First-principles data

[a mean-field microkinetic model on r²SCAN+rVV10//rev-vdW-DF2 (worse than guessing on published processes)] thermal Ru ALD (Ru(cymene)(CHD) + N2H4) on Ru(10-15), doses: 10 Pa for 2 s then 100 Pa for 10 s, with 5 s purges, chd: 1,3-cyclohexadiene, cymene: p-cymene (remark: this model missed its lab check; every site acts as a step edge in the model; the precursor already loosens a ligand as it lands; the model has no sink for the precursor's carbon, so any that stays limits growth; no growth of Ru, with solid C favoured; that may be false, as this functional puts deposition too far uphill): net Ru atom uptake per ALD cycle at 100 °C = 0.00 atoms/nm², net Ru atom uptake per ALD cycle at 200 °C = 0.00 atoms/nm², net Ru atom uptake per ALD cycle at 300 °C = 0.00 atoms/nm²
[a mean-field microkinetic model on optB88-vdW//rev-vdW-DF2 (worse than guessing on published processes)] thermal ALD of RuSi on Ru/Si-terminated CsCl-type RuSi(110) from Ru(acac)3, then Si2H6, doses: 10 Pa for 2 s then 100 Pa for 10 s, with 5 s purges, acac: acetylacetonate (remark: this model missed its lab check; the model has no sink for the precursor's carbon, so any that stays limits growth; saturation is unsure, as dense layers rebuild the surface; no growth of RuSi, with solid SiO2 favoured; that may be false, as this functional puts deposition too far uphill): net Ru atom uptake per ALD cycle at 400 °C = 0.00 atoms/nm², net Si atom uptake per ALD cycle at 400 °C = 0.00 atoms/nm²